Relaxed structures from a DFT study of the reaction Ru(CH3)Cp(CO)2* → Ru(CH2)Cp(CO)2* + H* on Ru(0001) precovered with 6.3 CH3 per nm²

They can include metastable forms and reference structures, such as a clean host or a free molecule. Learned potentials proposed many of the starting structures, and made any amorphous part.

A slab (C10H30Ru100), relaxed in rev-vdW-DF2 with the first 50 atoms held:
140
Lattice="13.5531 0 0 -6.7765 11.7373 0 0 0 25" pbc="T T F"
Ru 0 1.565 6
Ru 2.711 1.565 6
Ru 5.421 1.565 6
Ru 8.132 1.565 6
Ru 10.842 1.565 6
Ru -1.355 3.912 6
Ru 1.355 3.912 6
Ru 4.066 3.912 6
Ru 6.777 3.912 6
Ru 9.487 3.912 6
Ru -2.711 6.26 6
Ru 0 6.26 6
Ru 2.711 6.26 6
Ru 5.421 6.26 6
Ru 8.132 6.26 6
Ru -4.066 8.607 6
Ru -1.355 8.607 6
Ru 1.355 8.607 6
Ru 4.066 8.607 6
Ru 6.776 8.607 6
Ru -5.421 10.955 6
Ru -2.711 10.955 6
Ru 0 10.955 6
Ru 2.711 10.955 6
Ru 5.421 10.955 6
Ru 1.355 0.782 8.138
Ru 4.066 0.782 8.138
Ru 6.777 0.782 8.138
Ru 9.487 0.782 8.138
Ru 12.198 0.782 8.138
Ru 0 3.13 8.138
Ru 2.711 3.13 8.138
Ru 5.421 3.13 8.138
Ru 8.132 3.13 8.138
Ru 10.843 3.13 8.138
Ru -1.355 5.477 8.138
Ru 1.355 5.477 8.138
Ru 4.066 5.477 8.138
Ru 6.777 5.477 8.138
Ru 9.487 5.477 8.138
Ru -2.711 7.825 8.138
Ru 0 7.825 8.138
Ru 2.711 7.825 8.138
Ru 5.421 7.825 8.138
Ru 8.132 7.825 8.138
Ru -4.066 10.172 8.138
Ru -1.355 10.172 8.138
Ru 1.355 10.172 8.138
Ru 4.066 10.172 8.138
Ru 6.777 10.172 8.138
Ru -4.069 8.61 10.245
Ru 0.002 1.552 10.264
Ru 2.73 1.566 10.274
Ru 5.408 1.559 10.267
Ru 8.139 1.565 10.269
Ru 10.839 1.579 10.275
Ru -1.372 3.925 10.267
Ru 1.371 3.924 10.276
Ru 4.066 3.918 10.266
Ru 6.776 3.92 10.272
Ru 9.494 3.927 10.251
Ru 8.138 6.25 10.276
Ru -2.714 6.252 10.252
Ru -0.003 6.251 10.287
Ru 2.718 6.253 10.287
Ru 5.413 6.253 10.291
Ru -1.357 8.612 10.272
Ru 1.363 8.598 10.263
Ru 4.071 8.601 10.271
Ru 6.775 8.613 10.271
Ru -5.421 10.942 10.266
Ru -0.011 10.948 10.261
Ru 2.712 10.945 10.25
Ru 5.437 10.943 10.287
Ru -2.712 10.968 10.26
Ru 9.486 0.728 12.322
Ru 1.367 0.805 12.325
Ru 6.774 0.82 12.325
Ru 12.168 0.807 12.336
Ru 0.051 3.099 12.29
Ru 8.114 3.106 12.324
Ru 4.08 5.486 12.348
Ru 6.755 5.508 12.324
Ru -2.746 7.814 12.32
Ru 2.741 7.793 12.326
Ru 5.414 7.798 12.327
Ru 8.136 7.818 12.348
Ru -0.005 7.869 12.334
Ru -4.056 10.126 12.34
Ru 1.407 10.188 12.325
Ru 4.046 10.16 12.345
Ru 4.075 0.727 12.395
Ru 2.7 3.118 12.351
Ru 5.464 3.131 12.353
Ru 10.874 3.078 12.371
Ru 9.503 5.425 12.396
Ru -1.298 5.47 12.376
Ru 1.331 5.515 12.386
Ru -1.309 10.125 12.358
Ru 6.763 10.171 12.399
C 1.372 2.325 14.05
C -4.093 8.555 14.039
C 6.816 2.362 14.051
C 2.732 10.9 14.088
C 11.396 2.166 14.269
C -0.235 5.475 14.267
C -0.667 9.28 14.263
H 11.982 1.197 14.38
H 0.906 5.513 14.376
H -3.224 7.972 14.439
H -0.05 8.335 14.372
H 9.495 0.195 14.51
C 4.078 0.541 14.535
H 1.403 1.281 14.46
H 6.787 1.321 14.469
H 0.518 2.82 14.55
H 2.293 2.833 14.451
H 5.912 2.883 14.47
H 7.698 2.864 14.519
C 9.357 5.241 14.537
H 8.551 8.064 14.479
H -4.034 9.571 14.499
C 6.611 10.195 14.548
H 3.675 10.422 14.469
H 1.909 10.35 14.588
H 10.454 1.98 14.81
H -1.569 2.901 14.836
H -0.525 4.578 14.832
H -0.574 6.362 14.823
H -1.585 9.092 14.839
H -0.071 10.037 14.794
H 3.183 0.016 14.905
H 4.962 0.002 14.905
H 9.535 4.218 14.895
H 8.365 5.571 14.89
H 6.329 9.196 14.917
H 5.868 10.917 14.916
H 4.08 1.556 14.962
H 10.126 5.892 14.981
H -5.966 10.468 14.979
